Calculated properties

Q: What does DD-RSH-CAM give for lithium incorporated on the silicon sublattice (Li_Si) in sinoite (Si2ON2) (remark: the host's gap may be too wide)?
A: The transition level above valence band (+3/+1) is 1.65 eV, the transition level below conduction band (+3/+1) is 6.48 eV, the transition level above valence band (+1/0) is 2.10 eV and the transition level below conduction band (+1/0) is 6.03 eV.

Task: estimate the LAK on r2SCAN geometries result for a metal with a share of the trapped electrons at an O vacancy holding one H (charge -1; with two electrons trapped on metals) in amorphous 5:1:6 indium-gallium-zinc oxide (remark: such values missed their lab check, which had only other elements; a learned potential made the glass; most sites may ionize in a larger cell; some sites aren't minima in HSE06; some sites include a lasting rearrangement of the glass; most sites are probably less stable than at charge +1).
Answer: size of the quadrupole coupling C_Q of ¹¹⁵In (mean over 29 sites where that is In) 270 MHz, size of the quadrupole coupling C_Q of ¹¹⁵In (lowest of 29 sites where that is In) 96 MHz, size of the quadrupole coupling C_Q of ¹¹⁵In (highest of 29 sites where that is In) 571 MHz, scatter (1σ) of the size of the quadrupole coupling C_Q of ¹¹⁵In (over 29 sites where that is In) 96 MHz, size of the quadrupole coupling C_Q of ¹¹⁵In (mean over the 10 sites where it's bonded to 3 O) 332 MHz and size of the quadrupole coupling C_Q of ¹¹⁵In (mean over the 5 sites where it's bonded to 3 O and 1 H) 272 MHz

Q: What does DFT-r2SCAN give for a Ga atom (bonded to 4 O; 3.20 Å from the defect) at interstitial H (charge -1; as H on metal; nearest metals In at 1.9 Å, In at 1.9 Å, Ga at 3.2 Å, Ga at 3.3 Å and Ga at 3.3 Å) in amorphous 3:1:1 indium-gallium-zinc oxide (remark: not checked against measurements; a learned potential made the glass; usually not the lowest form at this charge; without the cell's charged background, about 0.2 eV higher per unit of positive charge; with the core hole its sign may differ)?
A: The initial-state Ga 1s binding-energy shift (relative to its element's mean in the defect-free film) is -0.06 eV and the initial-state Ga 1s binding-energy shift (relative to the same atom without the defect) is -0.03 eV.

Task: estimate the RPBE//rev-vdW-DF2 result for a cyclopentadienylrhodium (RhCp) adlayer on Rh(100) (simulation cell of 1.16 nm² in the surface plane) (remark: not checked against measurements; at best metastable in rev-vdW-DF2; lies above a mixture of thinner and denser layers in rev-vdW-DF2).
Answer: mean formation energy per adsorbate (4.3 per nm², against Rh(s), CH4(g) and H2(g)) 7.05 eV

Task: estimate the PBEsol on r2SCAN geometries result for Mg migration by the vacancy mechanism in ZrC (space group Fm-3m) (on Zr's site, paired with a vacancy of Zr, rich limits set by the pure elements or spontaneous vacancies, ignoring other compounds) (remark: the same calculation in r2SCAN missed its lab check; a lower path may be missing; diffusion in real samples may be far faster).
Answer: activation energy of diffusion with equilibrium vacancies (Zr-rich) 11.18 eV and activation energy of diffusion with equilibrium vacancies (C-rich) 10.21 eV

Q: What does HSEsol give for a pair made of zinc incorporated on the indium sublattice and zirconium incorporated on the indium sublattice (Zn_In–Zr_In) in cubic In2O3 (charge-state-specific ground-state geometry) (remark: the supercell may bias an open shell's anisotropy; not checked against measurements)?
A: The lowest principal value of the elastic dipole (positive if it expands the crystal) (charge +1, Fermi level at the valence band top) is -5.7 eV, the middle principal value of the elastic dipole (positive if it expands the crystal) (charge +1, Fermi level at the valence band top) is -3.7 eV and the highest principal value of the elastic dipole (positive if it expands the crystal) (charge +1, Fermi level at the valence band top) is -1.7 eV.

Task: estimate the DFT-HSE06 result for a pair made of lanthanum incorporated on the zirconium sublattice and tungsten incorporated on the hafnium sublattice (La_Zr–W_Hf) in ordered Hf0.5Zr0.5O2 (space group Pc) (polar orthorhombic phase, Hf and Zr in alternate (001) planes, charge -3, spin 1, about C1 symmetry, nucleus: W with 6 O at 2.07 to 2.29 Å and 1 Zr at 2.85 Å, part of the defect and with the most spin) (remark: transition-metal guests' couplings missed their lab check; the orbital term is left out, and may be large; the isotropic part lacks core polarization; in a test radical the isotropic part was over 25% off the all-electron value).
Answer: axial ¹⁸³W hyperfine coupling b (A∥ = a + 2b) -3.82 MHz

Q: What does r2SCAN+rVV10 give for the ligand transfer F* + SiCl(CH3)3 → Cl* + SiF(CH3)3, which hands Cl to a top Al atom (originally bonded to 4 F and 2 O) on amorphous form of AlOF (lateral cell area of 1.39 nm²) (remark: one site of one small amorphous model; the starting site has a lower form)?
A: The zero-point correction to the activation barrier (from the adsorbed state) is -0.03 eV, the zero-point correction to the transition-state energy (relative to the separated reactants) is -0.03 eV, the zero-point correction to the adsorption energy before reaction is 0 eV and the zero-point correction to the reaction energy (from the separated reactants to the separated products) is 0.00 eV.

Task: estimate the DFT-PBEsol result for the band of the O-H stretch of hydrogen-bonded OH bonded to Hf and Si (one mode per cell) at the reacting site after the step O-SiMe3* + HfCl4 → O-HfCl3* + SiMe3Cl (earlier: SiMe3(NMe2) binds at O-H and loses NMe2 as HNMe2) on hydroxylated (101) face of α-cristobalite SiO2 with 4.9 OH nm⁻² present as single silanols (lateral cell size 1.6 nm²) (remark: not checked against measurements; the product may have lower forms; rough, from few k-points).
Answer: infrared intensity (per cell, summed over both in-plane directions) 850 km/mol

Q: What does r2SCAN+rVV10 give for the reaction W-O + HCl → W-Cl + H-O of one molecule with one W-O bond in vitreous WO3 (at one 1.69 Å bond picked as typical, with the attacked W bonded to 5 O, and the leaving O to 1 W, in the product) (remark: a learned potential made the glass; its cells are open ones, with large voids; the attacked bond doesn't fully break)?
A: The Bader charge of the attacked W is 3.01 e, the Bader charge of the leaving O is -1.10 e, the Bader charge of the molecule's Cl is -0.55 e and the Bader charge of the transferred H is 0.68 e.

Task: estimate the result of a mean-field microkinetic model on RPBE//rev-vdW-DF2 (worse than guessing on published processes) for thermal ALD of TiSi2 on Si/Ti-terminated C54-TiSi2(131) (axes a < b < c) from TiI4, then SiH4, then H2 (doses: 10 Pa for 2 s then 100 Pa for 10 s then 100 Pa for 10 s, with 5 s purges) (remark: this model missed its lab check; some by-products' volatility is assumed; saturation is unsure, as dense layers rebuild the surface; no growth of TiSi2; that may be false, as this functional puts deposition too far uphill).
Answer: net Si growth per cycle (100 °C) 0.00 atoms/nm², net Ti growth per cycle (100 °C) 0.00 atoms/nm², net Si growth per cycle (200 °C) 0.0088 atoms/nm² and net Ti growth per cycle (200 °C) 0.00 atoms/nm²

Task: estimate the HSE06 on r2SCAN geometries result for InGaZnO4 (R3m) with Ti on 25% of the Zn sites (3.1×10²¹ cm⁻³) (crystal with Ga and Zn in separate layers, periodic array of neutral dopants, at the undoped r2SCAN lattice, site symmetry m, no spin-orbit coupling) (remark: this method missed its lab check; another form is close in energy, and other methods may prefer it).
Answer: rise of the absorption edge (undoped host with as many electrons in rigid bands) 2.012 eV, optical effective mass (undoped host with as many electrons in rigid bands) 0.637 m_e and unscreened plasma energy (undoped host with as many electrons in rigid bands) 2.58 eV

Q: What does HSE06 ΔSCF on r2SCAN+rVV10 geometries give for a surface Si atom (bonded to 3 Ge, and to Cl of the adsorbate; 0.5 Å below the adsorbate-free surface's top heavy atom) beside reacted SiCl4 (split into Cl3Si (on Ge) and Cl (on Si)) on clean, dimerized Si0.5Ge0.5(100) with p(2x2) dimer buckling (adsorption density 0.82 nm⁻²) (remark: its lab check passed, but had no case like this; one random arrangement of the alloy; other products may be lower)?
A: The core-level Si 2p3/2 binding energy (from the vacuum level of the adsorbate-free surface, calibrated to one measured line) is 105.08 eV and the core-level Si 2p3/2 binding-energy shift (relative to the substrate's own line) is 0.85 eV.

Q: What does RPBE//r2SCAN+rVV10 give for the ligand transfer F* + GaCl3 → Cl* + GaFCl2, which hands Cl to a top Hf atom (originally bonded to 5 F and 1 O) on amorphous HfO2 (6.7 F nm⁻²) (lateral cell area of 1.19 nm²) (remark: not checked against measurements; one patch of a glass that a learned potential made; the surface is metastable, as it has a lower form)?
A: The adsorption energy before reaction (negative if bound) is -0.27 eV, the reaction energy (from the separated reactants to the separated products) is 0.63 eV, the reaction energy (from the separated reactants to the adsorbed products, before desorption) is 0.11 eV and the desorption energy of the gaseous product is 0.52 eV.

Q: What does r2SCAN + transition-state theory with a kT/h prefactor give for a Si dangling bond (backed by three Si, a centre of the Pb family) near the interface of SiO2 on Si0.75Ge0.25(110) strained to Si (0.7 Å into the Si0.75Ge0.25 from interface 2, total charge 0, reaction: Si-H + H2O → Si-OH + H2) (remark: one path at one site in one model; the bonds that change differ from those named; the reactants have a lower arrangement; not checked against measurements)?
A: The log10 of the zero-point-corrected forward rate per second (at 125 °C) is -1.8 and the log10 of the zero-point-corrected forward rate per second (at 400 °C) is 4.5.

Q: What does DFT-r2SCAN give for an O atom (bonded to 1 In and 2 Ga at 1.84 to 2.24 Å) in amorphous 1:4:1 indium-gallium-zinc oxide (defect-free, melt-quenched sample 8) (remark: such values missed their lab check; a learned potential made the glass)?
A: The quadrupole coupling C_Q of ¹⁷O is 4.15 MHz and the field-gradient asymmetry η is 0.24.

Q: What does r2SCAN+rVV10//rev-vdW-DF2 give for Mo((CH3)3CN)2(N(CH3)2)2 adsorbed on Mo(110) precovered with 2.3 (CH3)3CN per nm² (simulation cell of 1.75 nm² in the surface plane) (remark: a rough estimate, and no saddle; the path's top lies elsewhere)?
A: The energy to press the molecule through the layer, relative to the gas is 0.10 eV.

Q: What does r2SCAN+rVV10 give for the reaction Fe* + CH3COOH(g) → Fe(CH3COO)* + 0.5 H2(g) at the added Fe atom (originally bonded to 4 Fe) on Fe(110) with an adatom (1.44 nm² cell) (remark: not checked against measurements; a state may be metastable)?
A: The reaction energy of the ligand's uptake is -2.13 eV.

Task: estimate the LAK on r2SCAN geometries result for a Ga atom (bonded to 5 O; 2.86 Å from the defect) at an O vacancy (charge 0; the missing O was bonded to 2 In and 2 Ga; nearest metals In at 1.7 Å, Ga at 1.7 Å, In at 2.1 Å, Ga at 2.9 Å and Ga at 3.6 Å) in amorphous In-Ga oxide (In:Ga = 2:1) (remark: such values missed their lab check; a learned potential made the glass; includes a lasting rearrangement of the glass).
Answer: quadrupole coupling C_Q of ⁷¹Ga -20.7 MHz

Task: estimate the r2SCAN ΔSCF on r2SCAN+rVV10 geometries result for an N atom (bonded to 3 C and Al) of intact adsorbed AlH3(NMe3) on hydroxyl-covered (0001) face of alpha-Al2O3 bearing 15.3 bridged OH groups per square nanometre (adsorption density 0.73 nm⁻²) (remark: its lab check passed, but had no case like this).
Answer: core-level N 1s binding energy (from the vacuum level of the adsorbate-free surface, calibrated to one measured line) 404.92 eV

Q: What does rev-vdW-DF2 give for an antiparallel bilayer of MgI2 sliding from AbC AcB to AbC BaC stacking (sites lettered from the bottom, anions in capitals) (remark: not checked against measurements; sensitive to the choice of valence shells)?
A: The interlayer binding energy is 12.90 meV/Å², the sliding barrier is 14.99 meV per unit cell, the sliding barrier per area is 1.003 meV/Å² and the peak interlayer shear stress is 212 MPa.

Q: What does DFT-r2SCAN give for an extra Mo atom in amorphous sp²-bonded BN (Fermi level at the middle of the band gap) (remark: not checked against measurements; the glass is a bond-switching model)?
A: The most stable charge state is 1 e.

Q: What does DFT-r2SCAN give for a Zn atom (bonded to 5 O at 1.99 to 2.15 Å) in amorphous 2:1:1 indium-gallium-zinc oxide (defect-free, melt-quenched sample 8) (remark: such values missed their lab check; a learned potential made the glass)?
A: The quadrupole coupling C_Q of ⁶⁷Zn is 19.2 MHz and the field-gradient asymmetry η is 0.70.

Q: What does HSE06 on r2SCAN geometries give for a Ga atom (bonded to 4 O at 1.84 to 1.88 Å) in amorphous In-Ga-Zn oxide (In:Ga:Zn = 3:2:1) (defect-free, quenched sample 6) (remark: such values missed their lab check; a learned potential made the glass; the sign means little, as η is near 1)?
A: The quadrupole coupling C_Q of ⁷¹Ga is -14.3 MHz.

Task: estimate the PBE0-D3(BJ)/SMD//B3LYP-D4 result for HF2⁻-induced Si–C bond scission in Si(OH)3–CH3 (low-k OSG cluster model) in aqueous solution (4 additional explicit H₂O, etchant at 1 mol L⁻¹, associative reaction path) (remark: this method missed its lab check).
Answer: Gibbs energy of the reactant complex relative to the separated reactants (25 °C) 4.7 kJ/mol, Gibbs energy of the first transition state relative to the separated reactants (Si-F forms, 25 °C) 68.6 kJ/mol, Gibbs energy of the intermediate relative to the separated reactants (adduct, 25 °C) 49.0 kJ/mol, Gibbs energy of the second transition state relative to the separated reactants (Si-C breaks and H transfer, 25 °C) 154.6 kJ/mol and Gibbs energy of the product complex relative to the separated reactants (25 °C) -90.8 kJ/mol

Task: estimate the RPBE//r2SCAN+rVV10 result for the etch step (*Si)2(*SiH)SiF + HF(g) + H2O(g) → (*Si)(*SiH)SiF2 + *SiH + H2O(g) (HF breaking the Si-Si back bond, with H2O as the proton's relay; doped with As; As in place of a subsurface Si, two bonds from the site) on H/Si(100)-(2×1) with H-Si-Si-H dimers (periodic slab with a lateral area of 1.18 nm²) (remark: not checked against measurements; a state is metallic, and so sensitive to the k-mesh).
Answer: co-adsorption energy of both molecules before reaction (negative if bound) -0.28 eV and reaction energy (from the separated reactants to the separated products, at the best site found) -0.30 eV

Task: estimate the DFT-HSE06 result for iron on the gallium site with added hydrogen near the interface of a-SiO2 on a-InGaZnO4 (within non-crystalline InGaZnO4, 2.6 Å from interface no. 1) (remark: one site in one model; shallow levels aren't counted; includes a wider rearrangement of the stack).
Answer: stable charge with the Fermi level at the VBM of amorphous InGaZnO4 3 e and stable charge with the Fermi level at the CBM of amorphous InGaZnO4 1 e

Q: What does HSE06 on r2SCAN geometries give for an O atom (bonded to 1 In and 2 Ga; 3.33 Å from the defect) at an O vacancy with one H 4.6 Å away (charge +1; as H on metal; the missing O was bonded to 1 In and 3 Zn; the metals nearest to the vacant site are Zn at 1.9 Å, Zn at 2.3 Å, In at 2.6 Å, Zn at 2.9 Å and Ga at 3.2 Å) in InGaZnO4 (amorphous, quench rate = 270 K/ps) (remark: such values missed their lab check; a learned potential made the glass; includes a lasting rearrangement of the glass)?
A: The quadrupole coupling C_Q of ¹⁷O is 5.13 MHz.

Q: What does RPBE on r2SCAN geometries give for osmium incorporated on the niobium sublattice (Os_Nb) in NbAl3 (space group I4/mmm) (chemical-potential range limited by precipitation of the pure elements or by vacancies forming spontaneously, without other compounds as competing phases) (remark: not checked against measurements)?
A: The solution energy (Nb-rich, Os from bulk Os) is 1.32 eV and the solution energy (Al-rich, Os from bulk Os) is -0.35 eV.

Q: What does DFT-PBEsol give for a rutile TiO2/GeO2 (101) superlattice (3/1 cation-layer sequence, stress-free, sp. gr. P21/c, ideal rutile axis convention) (remark: not checked against measurements)?
A: The lattice constant a is 4.550 Å, the lattice constant b is 4.544 Å, the lattice constant c is 2.940 Å, the volume per formula unit is 30.39 Å³ and the largest deviation of a cell angle from 90° is 0.1 degrees.

Task: estimate the optB88-vdW on rev-vdW-DF2 geometries result for an ordered monolayer of the carboxylic acid C12H24O3 (R-COOH → RCOO* + ½ H2, R = 11-hydroxyundecyl) on clean gold (111) surface (Γ = 5.49 molecules nm⁻², 2/cell) (remark: this kind of calculation missed its lab check; such changes were mostly too negative; noisy by about 0.05 eV; without the herringbone reconstruction).
Answer: change in work function on coating -1.05 eV

Task: estimate the DFT (LDA) result for cubic rocksalt (B1) ZnO doped with indium on 12.5% of the cation sites, charge-balanced by vacancies on 6.25% of the cation sites (fully relaxed, single Zn39In6O48 SQS) (remark: the same calculation in r2SCAN+rVV10 missed its lab check).
Answer: energy relative to the wurtzite phase 92.5 meV per formula unit